{"formula": "Be4Co3S7", "sg": "I-4m2", "xc": "DFT (r2SCAN)", "strain at the best match to Ni(001) that keeps its symmetry [%]": 1.2, "smallest cell that fits Ni(001) within 2% [Å²]": 12, "strain at the best simple match to Ni(001) that keeps its symmetry [%]": 1.2, "strain at the best simple match to Ni(001) [%]": 1.2}